compound, case, method, remark, result
hydroxylated α-Al₂O₃(0001) surface with 15.3 bridging OH groups per nm², "F atom (in F3Mo; bonded to Mo; accepting an H bond from O; one of 3 alike) of the adsorbed product of the step O-H* + (O)2MoF4* → (O)3MoF3* + HF (earlier: MoF6 binds at O-H and loses F as HF, then the grafted group loses F as HF to another O-H), areal coverage of 0.73 per square nanometer", PBEsol ΔSCF on r2SCAN+rVV10 geometries, not checked against measurements; the product may have lower forms, F 1s binding energy shift relative to F bonded to Mo in gas-phase MoF₆ -4.89 eV
amorphous SiO2 with 4.1 Si-CH3 per nm², "F atom (bonded to Hf; F-Hf 1.90 Å; one of 2 alike) of intact adsorbed HfF4, coverage 0.69 per nm²", PBEsol ΔSCF on r2SCAN+rVV10 geometries, "not checked against measurements; one small patch, and a learned potential made the glass", F 1s binding energy shift relative to F bonded to Hf in gas-phase HfF₄ -2.81 eV
"HfO₂(-111) (monoclinic, clean surface)", "F atom (bonded to C, and to Hf of the surface; one of 2 alike) of intact adsorbed octafluorocyclobutane, areal coverage of 0.76 per square nanometer", HSE06 ΔSCF on r2SCAN+rVV10 geometries, not checked against measurements, F 1s binding energy shift relative to F bonded to C in gas-phase C₄F₈ -0.50 eV